Compound	Symmetry	Case	Functional	Remark	Result	experiment
GaAg3	Pm-3m	-	GGA-PBEsol	-	lowest zone-center optical phonon frequency (negative if imaginary) 91.81 cm-1	-
Cs2TlVSe4	I-42m	-0.75% uniaxial strain along [110]	r²SCAN	-	lowest zone-center optical phonon frequency (negative if imaginary) 30.11 cm-1	-
La3Y3In3Mg2Al	Imm2	-	MACE-MPA-0 (machine-learned potential)	-	lowest zone-center optical phonon frequency (negative if imaginary) 41.38 cm-1	-
MgB2GeO6	R-3	+1.5% biaxial strain in the (11-20) plane	GGA-PBEsol	-	lowest zone-center optical phonon frequency (negative if imaginary) 248.9 cm-1; average ε_∞ 3.407; long-wavelength index of refraction (isotropic average) 1.846	-
Sc3Ru2Si	P4/mmm	-	GGA-PBEsol	-	lowest zone-center optical phonon frequency (negative if imaginary) 123.3 cm-1; ρ_ab (phonon-limited, 300 K) 6.360 uOhm cm; ρ_ph(300 K) along c 20.28 uOhm cm; dimensionless electron–phonon coupling λ_el-ph 0.213; mean free path of electrons at room temperature 18.99 nm	-
WPt3Zn2	P4/mmm	-	PET-OMat-S (machine-learned potential)	-	lowest zone-center optical phonon frequency (negative if imaginary) 47.23 cm-1	-
strontium carbonate (SrCO3)	R3m	+2% uniaxial strain along [1-100], other dimensions held	r²SCAN	-	lowest zone-center optical phonon frequency (negative if imaginary) 122.9 cm-1; average ε_∞ 2.697; long-wavelength index of refraction (isotropic average) 1.642	unstrained SrCO3 (aragonite type, Pnma): refractive index = 1.62 (average over the principal directions)
ScSbO4	P2/c	-	r²SCAN	-	lowest zone-center optical phonon frequency (negative if imaginary) 166.1 cm-1; average ε_∞ 4.177; long-wavelength index of refraction (isotropic average) 2.044	-
CsRb2MgBr5	Immm	-	r²SCAN	-	lowest zone-center optical phonon frequency (negative if imaginary) 39.29 cm-1; average ε_∞ 2.655; long-wavelength index of refraction (isotropic average) 1.629	-
ZrRh2Li	P4/mmm	+3.6% shear strain between [110] and [001]	r²SCAN	-	lowest zone-center optical phonon frequency (negative if imaginary) 119.7 cm-1	-
Li5BiF8	C2/m	-	GGA-PBEsol	doubtful: it relaxed to a cell whose proportions differ from the given one's by over 8%	lowest zone-center optical phonon frequency (negative if imaginary) -60.47 cm-1; average ε_∞ 2.368; long-wavelength index of refraction (isotropic average) 1.539	-
CsRb3Tl2Ag2Te4	Pm	-	GGA-PBEsol	-	lowest zone-center optical phonon frequency (negative if imaginary) 21.32 cm-1; average ε_∞ 7.280; long-wavelength index of refraction (isotropic average) 2.698	-
Pd2Fe7	P-31m	on the lattice of Co2Fe7	GGA-PBEsol	doubtful: the cells may be in different spin or electronic states, so their differences needn't come from the stated change	lowest zone-center optical phonon frequency (negative if imaginary) 134.0 cm-1	-
Na2BiOF5	I4mm	-	SevenNet-0 (machine-learned potential)	-	lowest zone-center optical phonon frequency (negative if imaginary) -105.5 cm-1	-
Mg2Pd	I4/mmm	on the lattice of Ti2Pd	r²SCAN	-	lowest zone-center optical phonon frequency (negative if imaginary) 206.3 cm-1; ρ_ab (phonon-limited, 300 K) 3.748 uOhm cm; ρ_ph(300 K) along c 4.505 uOhm cm; dimensionless electron–phonon coupling λ_el-ph 0.173; mean free path of electrons at room temperature 27.36 nm	-
Mg4ZnS5	R3m	on the lattice of Mg4ZnSe5	GGA-PBEsol	-	lowest zone-center optical phonon frequency (negative if imaginary) 48.40 cm-1; average ε_∞ 4.551; long-wavelength index of refraction (isotropic average) 2.133; birefringence (n_e − n_o) -0.034	-
GdAgGa2Al	I-4m2	-	PET-OMat-S (machine-learned potential)	-	lowest zone-center optical phonon frequency (negative if imaginary) 59.47 cm-1	-
NaBiHf2O6	Imm2	-1% uniaxial strain along [001]	HISS+SOC	-	lowest zone-center optical phonon frequency (negative if imaginary) 50.74 cm-1	-
Ge2InSbSe5	R3m	-	r2SCAN+rVV10	doubtful: differences from other cells or methods may come from unequal k-meshes, smearings or other settings	lowest zone-center optical phonon frequency (negative if imaginary) 24.15 cm-1	-
SnPb3C2Ge2	Pmm2	-	r²SCAN	-	lowest zone-center optical phonon frequency (negative if imaginary) 31.03 cm-1	-
NaBiSSe	R3m	-	PET-MAD-S 1.6 (machine-learned potential)	-	lowest zone-center optical phonon frequency (negative if imaginary) 72.78 cm-1	-
ottemannite tin sesquisulfide	-	-1.5% biaxial strain in the (001) plane, other dimensions held	rVV10	-	lowest zone-center optical phonon frequency (negative if imaginary) 33.67 cm-1	-
Hf2SnSiO8	Cmm2	-	GGA-PBEsol	-	lowest zone-center optical phonon frequency (negative if imaginary) 64.21 cm-1	-
PbSc2GeO6	R3	-	GGA-PBEsol	-	lowest zone-center optical phonon frequency (negative if imaginary) 72.14 cm-1	-